At the DFT-HSE06 level, MgNi2F6 (space group P-31m, trigonal) shows a calculated VBM–CBM gap of 6.40 eV. According to r²SCAN+rVV10, BaAg2SnSe3S (space group P1, triclinic) has an electron occupation of the 5p subshell per tin atom of 2.1, an electron occupation of the 4p subshell per selenium atom of 4.8, a selenium 4p band centre (filled states only, valence band top at zero) of -3.38 eV, an electron occupation of the 3p subshell per sulfur atom of 4.9 and a sulfur 3p band centre (filled states only, valence band top at zero) of -3.67 eV. At the DFT-r2SCAN level, Zr4TiZn7 (space group P-1, triclinic) shows a mean atomic volume of 17.4 Å^3/atom. At the r²SCAN+rVV10 level, C7H10ClN3O3S (space group P-1, triclinic) shows a mean atomic volume of 10.3 Å^3/atom. According to DFT-r2SCAN, Ba2NiPdIn4 (space group Amm2, orthorhombic) has a mean atomic volume of 26.7 Å^3/atom. According to DFT-HSE06, Ac3Al2MoO9 (space group P-3m1, trigonal) has a largest absolute integrated magnetization in any Mo atomic sphere of 1.58 μB. According to DFT-r2SCAN, TiNb3Fe8 (space group R3m, rhombohedral) has a saturation magnetic polarisation Js of 1.17 T and a degree of spin polarisation at the Fermi energy of 28 %. According to DFT-r2SCAN, Sr5Ag2Sn (space group I4/mcm, tetragonal) has a dNN(Ag–Ag) of 2.79 Å, a closest Sr–Ag contact distance of 3.40 Å and a closest Sr–Sn contact distance of 3.58 Å. According to r²SCAN+rVV10, TlHg3Sb2Br3 (space group Pbcm) has an energy separation between the two highest valence bands of 0.41 eV. According to DFT-r2SCAN, Ag6Mo2O7ClF3 (space group P3m1) has an elastic modulus c11 of 83.5 GPa, an elastic modulus c12 of 60.8 GPa, an elastic modulus c13 of 61.3 GPa, an elastic modulus c33 of 99.0 GPa, an elastic modulus c44 of 5.4 GPa and an elastic modulus c14 of -2.5 GPa. At the DFT-HSE06 level, K5OsO6 (space group C2/m, monoclinic) shows a calculated VBM–CBM gap of 1.46 eV. According to r²SCAN+rVV10, K3As (space group P63/mmc) has an elastic modulus c11 of 29.6 GPa, an elastic modulus c12 of 13.4 GPa, an elastic modulus c13 of 4.8 GPa, an elastic modulus c33 of 34.5 GPa and an elastic modulus c44 of 5.5 GPa. At the r²SCAN+rVV10 level, Ba3PdAs (space group P21/c, monoclinic) shows a net magnetization of 0.15 μB per atom. At the DFT-r2SCAN level, CaPdNpO6 (space group P-31c) shows a local magnetic moment on Np of 1.04 μB and a local magnetic moment on O of -0.04 μB. At the DFT-r2SCAN level, RbLu(SO4)2 (space group P2/c, monoclinic) shows an electric field gradient Vzz at Rb of 2.88 ×10²¹ V/m², a Rb-site field-gradient asymmetry parameter of 0.63, a magnitude of the Rb quadrupole coupling constant of 9.29 MHz, a Rb NQR frequency ν_NQR (highest line) of 4.95 MHz, an electric field gradient Vzz at Lu of -7.10 ×10²¹ V/m² and a Lu-site field-gradient asymmetry parameter of 0.89. According to DFT-r2SCAN, Sr3CrN3 (space group P63/m, hexagonal) has a wavelength of the dip in R(λ) of 400 nm and a reflectivity at the bottom of the spectral dip of 18 %. At the DFT-r2SCAN level, MgNi4Cu (space group F-43m, cubic) shows an average spin moment per Ni atom including induced moments of 0.39 μB. At the DFT-r2SCAN level, ScTaO4 (space group P21/c) shows a B0 of 213 GPa. At the DFT-r2SCAN level, TiCuP (space group Pnma) shows a ρλ figure of merit along the worst transport axis of 36.5 ×10⁻¹⁶ Ω m². According to DFT-r2SCAN, Nb2Ru5GaB2 (space group P4/mbm, tetragonal) has a magnitude of the Ga quadrupole coupling constant of 12.2 MHz, a Ga NQR frequency ν_NQR (highest line) of 6.11 MHz, an electric field gradient Vzz at B of 0.21 ×10²¹ V/m², a B-site field-gradient asymmetry parameter of 0.21, a magnitude of the B quadrupole coupling constant of 0.208 MHz and a B NQR frequency ν_NQR (highest line) of 0.105 MHz. According to DFT-r2SCAN, Mg2Ga (space group P-62m, hexagonal) has an avg. Bader charge (Mg) of 1.46 e and an avg. Bader charge (Ga) of -2.92 e. At the r²SCAN+U shifted to the HSE06 gap level, RbWO(P2O7) (space group P21/c, monoclinic) shows an index of refraction along b at a wavelength of 589 nm of 1.70, a 589 nm refractive index along an indicatrix axis inclined at 11° to a of 1.70 and a n(589 nm) at 12° from c of 1.80. According to DFT-r2SCAN, Ca2YNi4Ga2 (space group C2/m, monoclinic) has an electric field gradient Vzz at Ga of 10.4 ×10²¹ V/m², a Ga-site field-gradient asymmetry parameter of 0.25, a magnitude of the Ga quadrupole coupling constant of 43.1 MHz and a Ga NQR frequency ν_NQR (highest line) of 21.7 MHz. According to r²SCAN+rVV10, K2YPaS4 (space group P2/m, monoclinic) has a formation energy from the elements of -1.95 eV per atom. According to r²SCAN+rVV10, C32H26O6 (space group P-1, triclinic) has a hull distance of 215 meV per atom, an atomization energy per atom of 5.23 eV per atom and a theoretical density of 1.48 g/cm³. According to DFT-HSE06, Rb3CeBr6 (space group P21/c, monoclinic) has a largest absolute integrated magnetization in any Ce atomic sphere of 0.99 μB. At the r²SCAN+rVV10 level, Au2SnBi (space group R3m, rhombohedral) shows a ρλ figure of merit along the worst transport axis of 11.4 ×10⁻¹⁶ Ω m². At the DFT-r2SCAN level, Ce3Y5N8 (space group R-3m, rhombohedral) shows a mean Bader atomic volume of cerium of 17.4 Å3, a mean Bader atomic volume of yttrium of 13.4 Å3 and a mean Bader atomic volume of nitrogen of 15.7 Å3. At the DFT-r2SCAN level, barium hydroxide (space group P21/c, monoclinic) shows an elastic modulus c46 of -2.8 GPa. At the r²SCAN shifted to the HSE06 gap level, CaTi4(AsO4)6 (space group R-3, rhombohedral) shows a n⊥c (λ = 589 nm) of 1.91 and an index of refraction for c-polarized light (589 nm) of 1.90. At the DFT-r2SCAN level, V4Pt2CN (space group P-3m1, trigonal) shows an optical dielectric constant (real part, 633 nm) of -6.1 and an imaginary part of the dielectric constant at a wavelength of 633 nm of 40. According to r²SCAN+rVV10, RbCd2InBr6 (space group C2/c, monoclinic) has an electric field gradient Vzz at Rb of 1.91 ×10²¹ V/m², a Rb-site field-gradient asymmetry parameter of 0.19, a magnitude of the Rb quadrupole coupling constant of 6.16 MHz, a Rb NQR frequency ν_NQR (highest line) of 3.10 MHz, an electric field gradient Vzz at Cd of -8.14 ×10²¹ V/m² and a Cd-site field-gradient asymmetry parameter of 0.65.